DFT results

Calculations on Ca$_{2}$AuGa$_{3}$ (Cm, no. 8) with BEEF-vdW yield a density of states within about 0.2 eV of the Fermi level of 0.433 states/eV per atom.
With r²SCAN, we obtain for Ti3W5 (Pmm2) a density of states within about 0.2 eV of the Fermi level of 1.040 states/eV per atom.
Calculations on Cr$_{3}$Ge (Pm$\bar{3}$n, no. 223) (biaxial ε$_{∥}$ = -1%, (001) plane) with MS2 yield a density of states within about 0.2 eV of the Fermi level of 0.721 states/eV per atom, an energy relative to the unstrained cell of 4.039 meV/atom and a mean in-plane stress, positive in tension of -5.755 GPa.
Calculations on PbSiGe$_{6}$ (I$\bar{4}$, no. 82) with GFN1-xTB (tight binding) yield a density of states within about 0.2 eV of the Fermi level of 0.040 states/eV per atom.
Calculations on Mo$_{3}$Cu (P2/m, no. 10) (in the Mo$_{3}$Ag lattice) with HSE yield a density of states within about 0.2 eV of the Fermi level of 0.567 states/eV per atom and a mean Fermi velocity of 4.502 10⁵ m/s.
Calculations on Zr$_{5}$Ni$_{3}$ (P4/mmm, no. 123) (in the Ti$_{5}$Ni$_{3}$ lattice) with HSEsol+SOC yield a density of states within about 0.2 eV of the Fermi level of 0.603 states/eV per atom.
Calculations on PtPd$_{5}$As (P4/mmm, no. 123) with GGA-PBEsol yield a density of states within about 0.2 eV of the Fermi level of 0.693 states/eV per atom, a shear modulus (Hill average) of 57.94 GPa, a Young's modulus (Hill average) of 158.2 GPa, an elastic constant C11 of 245.5 GPa, an elastic constant C12 of 179.9 GPa and an elastic constant C13 of 161.6 GPa.
With GGA-PBEsol, we obtain for Sc$_{2}$Se (P6$_{3}$/mmc, no. 194) a density of states within about 0.2 eV of the Fermi level of 1.729 states/eV per atom, a Drude plasma energy (mean over directions) of 2.541 eV, a Drude plasma energy (in the basal plane) of 2.224 eV, a Drude plasma energy (along c) of 3.078 eV, a resistivity times mean free path, ρλ (mean over directions) of 13.56 10⁻¹⁶ Ω m² and a resistivity times mean free path, ρλ (in the basal plane) of 15.70 10⁻¹⁶ Ω m².
Calculations on V$_{2}$MoRe (F$\bar{4}$3m, no. 216) (in the V$_{2}$MoCr lattice) with vdW-DF-cx yield a density of states within about 0.2 eV of the Fermi level of 0.469 states/eV per atom and a mean Fermi velocity of 6.009 10⁵ m/s.
Calculations on Y3HfZn4 (P4/mmm) with GGA-PBEsol yield a density of states within about 0.2 eV of the Fermi level of 0.986 states/eV per atom, a shear modulus (Hill average) of 35.96 GPa, a Young's modulus (Hill average) of 93.44 GPa, an elastic constant C11 of 102.0 GPa, an elastic constant C12 of 65.24 GPa and an elastic constant C13 of 63.77 GPa.
With LDA, we obtain for NbWAl (I4mm, no. 107) a density of states within about 0.2 eV of the Fermi level of 0.494 states/eV per atom and a mean Fermi velocity of 4.046 10⁵ m/s.
With optB88-vdW, we obtain for fluorite-type NiSi$_{2}$ (shear strain of +2.25% between the [110] and [001] directions) a density of states within about 0.2 eV of the Fermi level of 0.307 states/eV per atom, a mean Fermi velocity of 6.967 10⁵ m/s, an energy relative to the unstrained cell of 1.039 meV/atom and a shear stress of 1.210 GPa.
With TASK, we obtain for Ir$_{3}$Au (R$\bar{3}$m, no. 166) (biaxial ε$_{∥}$ = +1%, (0001) plane) a density of states within about 0.2 eV of the Fermi level of 0.854 states/eV per atom and a mean Fermi velocity of 5.659 10⁵ m/s.
Calculations on TiRuPdPt (Pmmm, no. 47) with TPSS yield a density of states within about 0.2 eV of the Fermi level of 0.836 states/eV per atom and a mean Fermi velocity of 3.603 10⁵ m/s.
Calculations on La$_{2}$GaAl$_{2}$Ge (P$\bar{6}$m2, no. 187) with vdW-DF2 yield a density of states within about 0.2 eV of the Fermi level of 0.457 states/eV per atom.
Calculations on V2W (P-3m1) with SCAN yield a density of states within about 0.2 eV of the Fermi level of 1.214 states/eV per atom and a mean Fermi velocity of 3.395 10⁵ m/s.
With SG4, we obtain for Rh$_{4}$Ni (I4/m, no. 87) (at 2.5 GPa) a density of states within about 0.2 eV of the Fermi level of 1.469 states/eV per atom.
Calculations on InGa$_{2}$AlN$_{2}$As$_{2}$ (Pm, no. 6) (at 6 GPa) with BEEF-vdW yield a density of states within about 0.2 eV of the Fermi level of 0.139 states/eV per atom.
With r²SCAN, we obtain for Hf$_{2}$GaC (R$\bar{3}$m, no. 166) (in the Ti$_{2}$GaC lattice) a density of states within about 0.2 eV of the Fermi level of 0.288 states/eV per atom, a mean Fermi velocity of 6.254 10⁵ m/s, a Drude plasma energy (mean over directions) of 5.055 eV, a Drude plasma energy (in the basal plane) of 5.575 eV, a Drude plasma energy (along c) of 3.807 eV and a resistivity times mean free path, ρλ (mean over directions) of 13.43 10⁻¹⁶ Ω m².
Calculations on 1T-NbTe$_{2}$ (+2.25% [11$\bar{2}$0] uniaxial strain, lateral dimensions fixed) with r2SCAN+rVV10 yield a density of states within about 0.2 eV of the Fermi level of 0.653 states/eV per atom, a mean Fermi velocity of 4.349 10⁵ m/s, an energy relative to the unstrained cell of 4.594 meV/atom and a uniaxial stress, positive in tension of 2.331 GPa.
Calculations on PdPt$_{5}$ (C2/m, no. 12) with HSE yield a density of states within about 0.2 eV of the Fermi level of 1.292 states/eV per atom.
With HSE, we obtain for ZrGaAl$_{2}$ (I4/mmm, no. 139) (at 20 GPa) a density of states within about 0.2 eV of the Fermi level of 0.238 states/eV per atom and a mean Fermi velocity of 8.199 10⁵ m/s.
Calculations on Pd2In3 (P-3m1) (+1.2% uniaxial strain along [0001]) with BLYP yield a density of states within about 0.2 eV of the Fermi level of 0.302 states/eV per atom and a uniaxial stress, positive in tension of 0.815 GPa.
With AM05, we obtain for Hf$_{4}$GaPC$_{2}$ (P$\bar{6}$m2, no. 187) a density of states within about 0.2 eV of the Fermi level of 0.376 states/eV per atom.
Calculations on VPt$_{2}$Ag (P4/mmm, no. 123) with LDA yield a density of states within about 0.2 eV of the Fermi level of 0.691 states/eV per atom and a mean Fermi velocity of 4.815 10⁵ m/s.
Calculations on Zr$_{4}$N (Cmmm, no. 65) with WC yield a density of states within about 0.2 eV of the Fermi level of 0.723 states/eV per atom.
With GGA-PBEsol, we obtain for Ta6BSi2 (P-62m) a density of states within about 0.2 eV of the Fermi level of 0.980 states/eV per atom.
Calculations on LaRuIrB$_{2}$ (I$\bar{4}$m2, no. 119) with LDA yield a density of states within about 0.2 eV of the Fermi level of 0.266 states/eV per atom.
With GGA-PBEsol, we obtain for La$_{2}$MnCoSi$_{6}$ (Amm2, no. 38) (biaxial ε$_{∥}$ = -0.75%, (001) plane) a density of states within about 0.2 eV of the Fermi level of 0.429 states/eV per atom, an energy relative to the unstrained cell of 1.292 meV/atom and a mean in-plane stress, positive in tension of -1.667 GPa.
Calculations on Ti$_{2}$Ru (I4/mmm, no. 139) with GGA-PBEsol yield a density of states within about 0.2 eV of the Fermi level of 0.989 states/eV per atom, a mean Fermi velocity of 3.116 10⁵ m/s, a Drude plasma energy (mean over directions) of 4.649 eV, a Drude plasma energy (in the basal plane) of 5.223 eV, a Drude plasma energy (along c) of 3.206 eV and a resistivity times mean free path, ρλ (mean over directions) of 8.613 10⁻¹⁶ Ω m².
Calculations on Y$_{4}$NiCu$_{3}$ (P4/mmm, no. 123) with WC+SOC yield a density of states within about 0.2 eV of the Fermi level of 0.706 states/eV per atom.
Calculations on YScCu$_{2}$Ga$_{2}$ (P$\bar{3}$m1, no. 164) (at 6 GPa) with HSE yield a density of states within about 0.2 eV of the Fermi level of 0.315 states/eV per atom.